{"formula": "Zr₂TiSi₃O₁₂", "sg": "P2, no. 3", "xc": "LDA", "ΔE_mix vs. P2 TiSiO₄ and P2 ZrSiO₄ [meV atom⁻¹]": -16.65}
{"formula": "ZrTi₂Si₃O₁₂", "sg": "P1, no. 1", "xc": "PBEsol", "remark": "doubtful: it includes the strain energy of another functional's geometry", "ΔE_mix vs. P2 TiSiO₄ and P2 ZrSiO₄ [meV atom⁻¹]": -2.049}